Simulation summary

According to rev-vdW-DF2, the band of the antisymmetric C-H stretch of CH3 bonded to Si (6 modes per cell) at the reacting site before the step O-SiMe3* + Si2Cl6 → O-Si(SiCl3)Cl2* + SiMe3Cl (earlier: SiMe3(NMe2) binds at O-H and loses NMe2 as HNMe2; SiCl3 = trichlorosilyl) on alpha-cristobalite SiO2 (101) surface carrying 4.9 × 10¹⁴ single silanols/cm² (1.6 nm² cell) has a d_avg of the bonds involved in the stretching mode of 1.103 Å.